InGaAl3Sb5 in R3m, R3m order with 21% unlike pairs by PET-MAD-S 1.6 (machine-learned potential) → E_f -0.24 eV/atom
Mo2C in Pbcn, +1.5% biaxial strain in the (100) plane by r2SCAN → N(E) within ~0.4 eV of EF 0.537 states/eV per atom, E_strain 7.752 meV/atom, average of the two in-plane principal stresses (tension taken as positive) 6.796 GPa
hexagonal cadmium telluride, +3.6% shear strain between [11-20] and [1-100] by HSE06 → average nearest-neighbor distance ⟨dNN⟩ 2.834 Å, distance from tellurium to the closest atom in its first coordination shell 2.834 Å, largest Te–ligand distance in the first coordination shell 2.850 Å
WV2S2Se4 in P3m1 by r2SCAN+D3(BJ) → unit-cell parameter a 3.262 Å, cell length c 19.54 Å, density 6.142 g/cm3, average nearest-neighbor distance ⟨dNN⟩ 2.456 Å, distance from tungsten to the closest atom in its first coordination shell 2.427 Å, largest W–ligand distance in the first coordination shell 2.427 Å
InGa4AlAs6 in Pmm2 by HSEsol → calculated band gap 1.19 eV
FePd6Ir in P4/mmm by MACE-MPA-0 (machine-learned potential) → bulk elastic modulus 188 GPa
W2Co3Ag3 in Amm2, +2.25% shear strain between [100] and [001] by TM → N(E) within ~0.2 eV of EF 1.023 states/eV per atom
Mg3Cu4Al in I4/mmm by LDA → E_f -0.11 eV/atom
In7NAs6 in R3m, -1.6% biaxial strain in the (0001) plane by r2SCAN → strain component in the direction normal to (0001) 0.962 %
Ga2Al2NSb3 in Cm by HSE06 → calculated band gap 0.00 eV
ordered AlAs0.75Sb0.25 in P-4m2 by r2SCAN → unit-cell parameter a 4.107 Å, cell length c 11.59 Å, density 3.861 g/cm3, average nearest-neighbor distance ⟨dNN⟩ 2.497 Å
ScAuSn in P-62m by HSE06 → N(E) within ~0.2 eV of EF 0.304 states/eV per atom
ordered Zr5Mo0.5W0.5 in P-1 by HSE06 → calculated band gap 0.00 eV
Ca2HgO3 in P-3m1 by mBEEF → electron effective mass 0.44 m_0
Ga7P2N2Sb3 in R3m by AM05 → N(E) within ~0.4 eV of EF 0.121 states/eV per atom
selenium dioxide in Pmc2_1, +1.5% biaxial strain in the (100) plane by HSE06+D3 → strain component in the direction normal to (100) -0.100 %
NbCoNi in Cmcm by r2SCAN → N(E) within ~0.2 eV of EF 0.745 states/eV per atom, arithmetic mean of the Voigt and Reuss shear moduli 85.02 GPa, E_Hill 227.5 GPa, polycrystalline Poisson's ratio ν (Hill average) 0.338, speed of sound (longitudinal, polycrystalline) 6.175 km s⁻¹, polycrystalline transverse sound velocity 3.056 km s⁻¹
ordered Hf1.5Zr0.5CTe in P3m1 by MS-B86bl → N(E) within ~0.2 eV of EF 0.223 states/eV per atom
Sn2GeTe3 in C2/c by SevenNet-0 (machine-learned potential) → mean atomic volume 30.9 Å³/atom
Hf6ZnBi2 in P-62m by PBEsol → lowest ω_opt(Γ) (< 0 if imaginary) 70.51 cm^-1
Pt3S2Se2Te2 in P3m1, +1.5% uniaxial strain along [11-20] by r2SCAN+rVV10 → average transverse strain -0.975 %
CrB3 in R-3m by rSCAN → N(E) within ~0.2 eV of EF 0.168 states/eV per atom
K2YAsO4 in P2/m by LDA → calculated band gap 1.61 eV
vacancy-ordered double perovskite cesium hexachloroplatinate in Fm-3m, -0.8% uniaxial strain along [110] by PBEsol (remark: doubtful) → electron effective mass 0.82 m_0